tetragonal Al4GaPt [P4/mmm] by DFT-HSE06 -> frequency of the lowest Γ-point optical mode (negative values denote imaginary frequencies) 114.7 cm^-1